{"compound": "Cd3SeTe2", "space_group": "I-4m2", "method": "r2SCAN+rVV10+SOC", "volume [Å^3/atom]": 32.4}